Simulation summary

Cs5AuO2Te (space group P4/mmm, #123); DFT (LDA) (remark: doubtful); hole eff. mass (directional harmonic avg.): 1.806 m_e
RbK2Cu3P2 (space group R-3m, #166); DFT (LDA) (remark: doubtful); hole eff. mass (directional harmonic avg.): 0.853 m_e
C2H4O2SSe (space group Pc, #7), -3% uniaxial strain along [010], other dimensions held; HSE06+D3 (remark: doubtful); hole eff. mass (directional harmonic avg.): 1.570 m_e
MgC2 (space group P42/mnm, #136), -1.5% biaxial strain in the (100) plane; DFT (r2SCAN); hole eff. mass (directional harmonic avg.): 1.396 m_e; strain energy: 1.405 meV per atom; direction-averaged in-plane stress σip (positive for tension): -1.130 GPa
Cs2PbF2Br4 (space group I4/mmm, #139), on the lattice of Cs2PbF2Cl4; DFT (PBEsol) (remark: doubtful); hole eff. mass (directional harmonic avg.): 0.800 m_e
Cs3SO4F (space group P-43m, #215); MN12-SX (remark: doubtful); hole eff. mass (directional harmonic avg.): 3.196 m_e
C3H12AlN (space group R3m, #160), at 3 GPa; MGGAC (remark: doubtful); hole eff. mass (directional harmonic avg.): 2.218 m_e
BaSrGe2Se4 (space group P2/m, #10), on the lattice of BaSrSn2Se4; DFT (r2SCAN) (remark: doubtful); hole eff. mass (directional harmonic avg.): 0.704 m_e
Ca3SnF2 (space group Cmcm); DFT (PBEsol) (remark: doubtful); hole eff. mass (directional harmonic avg.): 0.989 m_e
Sr2LuBiO6 (space group C2/m, #12), -1.6% biaxial strain in the (010) plane; DFT (PBEsol) (remark: doubtful); hole eff. mass (directional harmonic avg.): 1.471 m_e
AgAuZnSiS4 (space group I-4, #82); DFT (r2SCAN) (remark: doubtful); hole eff. mass (directional harmonic avg.): 1.018 m_e
ScMnBr5 (space group C2/c, #15); DFT (r2SCAN); hole eff. mass (directional harmonic avg.): 1.066 m_e; maximum atom-resolved spin moment: 4.487 Bohr magnetons
SrCaY4O8 (space group F-43m); DFT (PBEsol); hole eff. mass (directional harmonic avg.): 1.551 m_e
ilmenite-type ZnGeO3 (space group R-3, #148), +3% shear strain between [1-100] and [0001]; DFT (r2SCAN) (remark: doubtful); hole eff. mass (directional harmonic avg.): 2.322 m_e
BaSeI (space group Immm); DFT (PBEsol) (remark: doubtful); hole eff. mass (directional harmonic avg.): 1.867 m_e
AsInO3 (space group Pnma, #62); GAM; hole eff. mass (directional harmonic avg.): 2.287 m_e